Simulation summary

crystal, space group, case, method, result
NbCr, "Pm-3m, No. 221", "(110) face, 6.5 Å film", r2SCAN, calculated bandgap energy 0.00 eV
ordered CoAl1.5Ga0.5, "Pn-3m, No. 224", -, r2SCAN, average volume per atom 14.7 Å3/atom